Calculated properties

* Cl on O's site in amorphous In-Ga-Zn oxide (In:Ga:Zn = 1:3:6), at an O site originally bonded to Ga at 1.82 Å, Ga at 1.83 Å, Zn at 1.98 Å: HISS (remark: a learned potential made the glass; not checked against measurements; one site in one model; the ion has left its site, so it's more like an interstitial near a neutral vacancy) (-1/+1) level's depth below the conduction band minimum 0.34 eV
* amorphous SiO2 with one OH group to six Si (modelled as Si36O75H6), reaction Si-O + HCl → Si-Cl + H-O of one molecule with one Si-O bond, mean over 3 typical bonds: r²SCAN+rVV10 (remark: barely checked against measurements; the glass is a bond-switching model; probably about 0.2 eV too low, to judge by coupled cluster on molecules; at some sites the attacked bond doesn't fully break) transition-state energy above the molecule's lowest state beside the bond 1.80 eV
* AlN(0001) with 75% of the surface Al atoms bearing NH2 and 25% bearing NH3, bis(cyclopentadienyl)ruthenium adsorbed, 1.00 nm² cell: optB88-vdW//r²SCAN+rVV10 (remark: not checked against measurements; the polar slab has an unscreened field) adsorption energy for molecular (undissociated) adsorption, negative if favourable -0.65 eV
* amorphous InGaZnO4 (a-InGaZnO4), In atom (bonded to 6 O; to 5 O without the defect; 3.39 Å from the defect) at interstitial H (charge +1; as a hydroxyl; nearest metals Ga at 2.4 Å, Zn at 2.5 Å, Zn at 2.7 Å, Zn at 2.8 Å and Ga at 2.9 Å): LAK on r²SCAN geometries (remark: such values missed their lab check, which had only other elements; a learned potential made the glass; includes a lasting rearrangement of the glass) indium-115 quadrupolar coupling C_Q 256 MHz
* rutile TiO2, (110) film at -1% biaxial strain, space group Cmmm, the ideal rutile cell's axes a ≤ b: DFT (LDA) (remark: not checked against measurements; its symmetry isn't settled) length of lattice vector a 4.537 Å, lattice constant b 4.537 Å, length of lattice vector c 2.890 Å, V/Z 29.75 Å3, maximum absolute deviation of the lattice angles α, β, γ from 90° 0.8 °
* wurtzite CoO(0001) with 5.7 bridging OH per nm² (a model of cobalt's native oxide), reaction OH* + BuPO3H2 → O2P(OH)Bu* + H2O (BuPO3H2 = butylphosphonic acid), 1.40 nm² cell, gas at 10 Pa: transition-state theory on rev-vdW-DF2//r²SCAN+rVV10 (remark: this method missed its lab check on sticking probabilities; an upper limit; no saddle was found; this method nearly closes the oxide's gap; with estimated vibrations) log10 of the fraction of impinging molecules that react at 250 °C 0.0
* amorphous In-Ga-Zn oxide (In:Ga:Zn = 1:1:2), O atom (bonded to 1 In and 3 Zn; 2.85 Å from the defect) at an O vacancy holding one H (charge +1; as H on metal; the missing O was bonded to 2 Ga and 1 Zn; nearest metals Ga at 1.7 Å, Ga at 1.9 Å, Zn at 2.0 Å, In at 3.2 Å and Zn at 3.4 Å): DFT (r2SCAN) (remark: such values missed their lab check; a learned potential made the glass; the sign means little, as η is near 1) nuclear quadrupole coupling constant C_Q of ¹⁷O -1.84 MHz, electric field gradient asymmetry parameter 0.90
* gaseous Pt(O2CH), name: (formato)platinum: binary-encounter-Bethe (BEB) theory on Hartree-Fock orbitals with an ωB97M-V threshold (remark: not checked against measurements; its ionization threshold is unsure; Hartree-Fock's electronic state may differ from DFT's) total electron-impact ionization cross section at 10 eV 0.0444 Å², total electron-impact ionization cross section at 12 eV 0.378 Å², total electron-impact ionization cross section at 15 eV 1.57 Å², total electron-impact ionization cross section at 20 eV 3.71 Å², total electron-impact ionization cross section at 30 eV 6.95 Å², total electron-impact ionization cross section at 50 eV 9.81 Å²
* the aqueous cleavage of the Si-Si bond of Si(OH)2-Si on an edge of a ten-atom cage cut from silicon and capped with H, as on a (100) face (a cluster model of silicon) by F⁻, 3 further explicit waters, etchant at 1 mol/L, associative path: LC-ωPBE-D3(BJ)/SMD//B3LYP-D4 (remark: this method missed its lab check) Gibbs free energy barrier at 25 °C (largest rise from the reactants or any preceding minimum) 53.5 kJ mol⁻¹, log10 of the Eyring rate constant per bond (s⁻¹) at 25 °C and 1 M etchant 3.4
* amorphous Al2O3 film surface with an areal OH density of 7.2/nm², reaction SiMe2(nBu)(NMe2) → SiMe2(nBu)* + NMe2* (SiMe2(nBu)(NMe2) = butyl(dimethylamino)dimethylsilane), 2.22 nm² cell: rev-vdW-DF2//r²SCAN+rVV10 (remark: not checked against measurements; one patch of a glass that a learned potential made; the slab has a lower form) reaction energy with the products still adsorbed, referenced to the separated reactants 0.10 eV
* PF3(ads) on Pt(111), 1.29 nm² cell: rev-vdW-DF2 E_ads per adsorbate at 5.4 nm⁻² (average, negative = bound) -1.52 eV
* CH3CHCH(ads) → CH2CHCH(ads) + H(ads) on HfN(100) with mixed Hf/N termination: rev-vdW-DF2 (remark: this method missed its lab check; the program warned about an electronic state) reaction barrier measured from the adsorbed reactant 1.17 eV
* surface decomposition of CNH2* to CNH* + H* on the Si termination of TaSi2(10-12): r²SCAN+rVV10//rev-vdW-DF2 (remark: the same calculation in rev-vdW-DF2 missed its lab check; the surface itself rearranges) reaction barrier measured from the adsorbed reactant 1.07 eV
* wz-AlN with a cation-site Er concentration of 8.33%, stress-free, one quasi-random Al44Er4N48 cell: r²SCAN+rVV10 ECN of Al 4.0, d_mean(Al), bond length 1.898 Å, ECN of Er 4.0, d_mean(Er), bond length 2.174 Å, ECN of N 3.8, d_mean(N), bond length 1.906 Å
* zirconium(IV) chloride (ZrCl4) (No. 13): rev-vdW-DF2 (remark: not checked against measurements; has imaginary modes) enthalpy of formation -1.99 eV atom⁻¹ [measured: formation enthalpy = -980.5 kJ/mol (single crystal, 298 K)]
* zirconium impurity at the CSL Σ9 (221)[1-10] symmetric tilt boundary in fcc copper, most stable site, one solute atom per 0.77 nm²: DFT (r2SCAN) solute-to-nearest-Cu distance for the Zr solute 2.50 Å, Bader partial charge of the Zr impurity atom 1.61 e, Voronoi volume of the Zr solute 14.5 Å3
* gaseous [AlH3]2, name: aluminium trihydride dimer: binary-encounter-Bethe (BEB) theory on Hartree-Fock orbitals with an ωB97M-V threshold (remark: not checked against measurements) total electron-impact ionization cross section at 12 eV 0.138 Å², total electron-impact ionization cross section at 15 eV 1.43 Å², total electron-impact ionization cross section at 20 eV 3.87 Å², total electron-impact ionization cross section at 30 eV 6.81 Å², total electron-impact ionization cross section at 50 eV 8.39 Å², total electron-impact ionization cross section at 70 eV 8.31 Å²
* 4H-silicon carbide (No. 186), defect pair of an O-on-C substitution and an O interstitial (O_{C}–O_{i}), in its lowest form at each charge: hybrid DFT (HSE06) (remark: not checked against measurements) formation energy change ΔE_form of the defect in charge state 0 for a -1.5% hydrostatic change in cell volume 216 meV, formation energy change ΔE_form of the defect in charge state 0 for a +1.5% hydrostatic change in cell volume -209 meV, change in defect formation energy at -2% biaxial strain in the (001) plane for charge state 0 486 meV, change in defect formation energy at +2% biaxial strain in the (001) plane for charge state 0 -522 meV, strain-induced shift in formation energy for the lowest-energy defect orientation, uniaxial stress along [100], -1% strain, q = 0 11 meV, strain-induced shift in formation energy for the lowest-energy defect orientation, uniaxial stress along [100], +1% strain, q = 0 -149 meV
* amorphous SiO2 with 4.1 OH per nm², reaction O-H* + MoCp2H2 → O-MoH(C5H5)2* + H2 (MoCp2H2 = bis(cyclopentadienyl)dihydridomolybdenum) at a full inhibitor layer of bis(dimethylamino)dimethylsilane (bound by SiMe2(NMe2)2 + H* → SiC4H12N* + C2H7N; 2.1 per nm²), less one molecule per cell,, 1.45 nm² cell, gas at 10 Pa: transition-state theory on HSE06-D3(BJ)//r²SCAN+rVV10 (remark: not checked against measurements; one patch of a glass that a learned potential made; the reference layer relaxed to a lower form; the slab has a lower form; with estimated vibrations) EA (Arrhenius) for volatile product desorption at 250 °C 0.00 eV, log10(k_des/s⁻¹) of the gaseous product at 250 °C 12.3
* polar o-ZrO2 with 3.12% of the cations replaced by Ca and 1.56% of the O sites left vacant as compensation, (111) film at -1% biaxial strain, one quasi-random Zr31CaO63 cell: r²SCAN+rVV10 mean net Bader charge of Ca 1.58 e, mean net Bader charge of Zr 2.69 e, mean net Bader charge of O -1.35 e
* single Nb atom on suspended single-layer 1T-PtS2 with one V_S in the top face, where it lands from above, in a periodic sheet of 47 atoms: r²SCAN+rVV10 E_HOMO vs. vacuum level on the side with the atom -5.65 eV, lowest unoccupied molecular orbital (LUMO) energy with respect to the vacuum on the atom's side of the sheet -4.53 eV
* Mg-doped monoclinic Hf0.5Zr0.5O2 (P21/c) with Mg on 9.38% of cation sites and charge-compensating vacancies on 4.69% of O sites, stress-free, one quasi-random Zr15Hf14Mg3O61 cell: r²SCAN+rVV10 mean Born dynamical charge of Mg 2.24 e, mean Born dynamical charge of Hf 5.04 e, mean Born dynamical charge of Zr 5.15 e, mean Born dynamical charge of O -2.53 e
* niobium metal (Nb) (No. 229), (110) slab, 16.4 Å slab, relaxed in the 1×1 cell, cut between atomic planes 2.34 Å apart, for the outermost Nb atom: DFT (r2SCAN) z − z_bulk (z along the outward surface normal) -0.10 Å, in-plane displacement from the bulk position 0.00 Å, Bader charge -0.11 e, d_min(Nb-Nb) 2.782 Å
* disilicon dinitride oxide (Si2ON2) (No. 36), Mn interstitial (Mn_{i}): DD-RSH-CAM dNN(Mn–O) at q = +2 2.22 Å, dNN(Mn–O) at q = +1 2.21 Å, dNN(Mn–O) at q = 0 2.28 Å, dNN(Mn–O) at q = -1 2.35 Å, dNN(Mn–N) at q = -3 2.14 Å